DFT results

DFT (PBEsol) predicts that AgAl4 (C2/m) has a mean distance from the Al site to its 12 nearest neighbours of 2.847 Å.